Calculated properties

formula, space group, theory, result
K3AgCo2Br8, "P-3m1, No. 164", r2SCAN+U+rVV10 shifted to the HSE06 gap, refractive index perpendicular to the c axis at 589 nm 1.81; refractive index n in the crystallographic c direction at λ = 589 nm 1.85
SrPTe3, "P2_1/c, No. 14", r2SCAN+rVV10 shifted to the HSE06 gap, refractive index at 589 nm for light polarized at 9° to a 3.65; index of refraction for b-polarized light (589 nm) 3.82; refractive index n for 589 nm light polarised almost normal to the a–b plane 4.00
Na2CuAuF8, "P-1, No. 2", r2SCAN shifted to the HSE06 gap, "refractive index (589 nm, 47° from c) 1.41; refractive index at 589 nm for light polarized at 38° to a 1.70; refractive index n at 45° from [010] (λ = 589 nm) 1.72"
C9H9Cl3, "P-1, No. 2", r2SCAN+rVV10 shifted to the HSE06 gap, "refractive index at 589 nm nearly normal to the bc plane 1.59; refractive index n at 13° from [010] (λ = 589 nm) 1.97; refractive index (589 nm, 43° from c) 1.98"
Ba2CrS4, Pnma, r2SCAN+rVV10 shifted to the HSE06 gap, na(589 nm) 2.96; index of refraction for b-polarized light (589 nm) 2.41; refractive index n in the crystallographic c direction at λ = 589 nm 2.70
delafossite LuAgO2, R-3m, r2SCAN shifted to the HSE06 gap, refractive index perpendicular to the c axis at 589 nm 2.22; refractive index n in the crystallographic c direction at λ = 589 nm 2.13
La2MgMnO6, C2/m, r2SCAN+U shifted to the HSE06 gap, "refractive index at 589 nm for light polarized at 51° to a 2.24; refractive index n at 37° from [010] (λ = 589 nm) 2.24; refractive index (589 nm, 3° from c) 2.27"
RbCu2SnCl8, "P-1, No. 2", r2SCAN+rVV10 shifted to the HSE06 gap, refractive index n at 10° from [010] (λ = 589 nm) 1.67; refractive index n for 589 nm light polarised almost normal to the a–b plane 1.70; refractive index at 589 nm nearly normal to the bc plane 1.89
CrNb3(PO4)6, "R3, No. 146", r2SCAN+U shifted to the HSE06 gap, refractive index perpendicular to the c axis at 589 nm 1.84; refractive index n in the crystallographic c direction at λ = 589 nm 1.82
Ca2PbGeCl8, "P2/m, No. 10", r2SCAN+rVV10 shifted to the HSE06 gap, "refractive index at 589 nm for light polarized at 44° to a 1.93; refractive index (589 nm, 44° from c) 1.96; index of refraction for b-polarized light (589 nm) 1.98"
BiCuGe2S6, C2/c, r2SCAN shifted to the HSE06 gap with spin–orbit coupling, "refractive index at 589 nm for light polarized at 47° to a 3.32; index of refraction for b-polarized light (589 nm) 3.43; refractive index (589 nm, 28° from c) 3.60"
Rb8As2Se, "Immm, No. 71", r2SCAN+rVV10 shifted to the HSE06 gap, na(589 nm) 2.76; index of refraction for b-polarized light (589 nm) 2.51; refractive index n in the crystallographic c direction at λ = 589 nm 2.79